Calculated properties

With r2SCAN meta-GGA, we obtain for La2Pd2Tl [P4/mbm] (at a pressure of 1.5 GPa) (remark: doubtful) an electronic density of states near the Fermi level (within about 0.2 eV) of 0.505 states/eV per atom.
Calculations on O [I4/mmm] with r2SCAN+D3(BJ) yield a volume of 10.3 Å³ per atom.
With HSE06 hybrid DFT, we obtain for KNiO6I [P312] (uniaxial [0001] strain of -1.2%) a calculated lowest direct bandgap of 3.258 eV, a median optical transition energy E_med of 6.442 eV, a strain energy of 0.522 meV/atom and an axial stress under uniaxial loading (tensile positive) of -0.680 GPa.
Calculations on ZrPt2S6 [C2/m] with HSE06+D3 yield a minimum first-shell distance around S of 2.345 Å and a distance from sulfur to the furthest atom in its first coordination sphere of 2.563 Å.